First-principles data

Within r2SCAN, Cu4Ni4Ca3 in I-43m, No. 217 is found to have an energy of formation of -0.06 eV per atom.
Pt3RhW in C2/c, No. 15 was studied in r2SCAN, where its energy of formation equals -0.24 eV per atom.
Within r2SCAN+rVV10, SrSiAs2 in I-42d, No. 122 is found to have an energy of formation of -0.76 eV per atom.
In2ZnPt2RhY3 in Amm2, No. 38 was studied in r2SCAN, where its energy of formation equals -1.00 eV per atom.
Within r2SCAN, SnCo2Zr2 in P4/mbm, No. 127 is found to have an energy of formation of -0.40 eV per atom.
Within r2SCAN, GaNi6Mo in P4/mmm, No. 123 is found to have an energy of formation of -0.15 eV per atom.
Within r2SCAN, Au2SnBi in R-3m is found to have an energy of formation of -0.04 eV per atom.
Pu4UO10 in I4/m, No. 87 was studied in r2SCAN+U, where its energy of formation equals -3.63 eV per atom.
Within r2SCAN, CuMgY in Cmcm, No. 63 is found to have an energy of formation of -0.18 eV per atom.
La2Cu2Si3 in Cmcm was studied in r2SCAN, where its energy of formation equals -0.63 eV per atom.
SrSiN2 in Pna21, No. 33 was studied in r2SCAN, where its energy of formation equals -1.32 eV per atom.
Within r2SCAN+U, Pu2KI6 in P-31m, No. 162 is found to have an energy of formation of -1.57 eV per atom.
Within r2SCAN+rVV10, HgU2I6 in P-31m is found to have an energy of formation of -0.97 eV per atom.
Within r2SCAN+rVV10, La3Bi in Pm-3m is found to have an energy of formation of -0.63 eV per atom.
Within r2SCAN+rVV10, InSBr in P3m1 is found to have an energy of formation of -0.88 eV per atom.
IrNiTa2 in I4/mmm, No. 139 was studied in r2SCAN, where its energy of formation equals -0.41 eV per atom.
Within r2SCAN, TaTiCu6S8 in P-4m2, No. 115 is found to have an energy of formation of -0.73 eV per atom.
Within r2SCAN+U, Cs2PbCuF6 in I4/mmm is found to have an energy of formation of -2.55 eV per atom.
Hf3ScCa4As8 in R-3m, No. 166 was studied in r2SCAN, where its energy of formation equals -1.37 eV per atom.
Within r2SCAN, ScRh6Sn4 in P-6m2 is found to have an energy of formation of -0.47 eV per atom.
Within r2SCAN, BiAu2Dy5 in I4/mcm, No. 140 is found to have an energy of formation of -0.82 eV per atom.
Within r2SCAN+U, ThCr2KO8 in C2, No. 5 is found to have an energy of formation of -2.39 eV per atom.
MgY5Se6 in C2/m, No. 12 was studied in r2SCAN, where its energy of formation equals -1.89 eV per atom.
Within r2SCAN, CrPt5 in Cmmm is found to have an energy of formation of -0.24 eV per atom.